formula & system & method & remark & adsorption energy E_ads prior to reaction, with negative values for exothermic adsorption [eV] & reaction energy from the separated reactants to the product [eV] \\
\hline
Si(100)-(2×1), with one F on each dimer atom & etch step F2(g) → F (on a further Si and a further Si) + F (on a further Si), with the surface's Si-Si parted (the first reaction of F2 near the Ge-Si back bond of (*Si)GeF3; once the site has reacted with 2 F2; Ge in place of the reacting Si atom), 1.18 nm² cell & HSE06-D3(BJ)//r2SCAN+rVV10 & not checked against measurements & -0.05 & -5.37 \\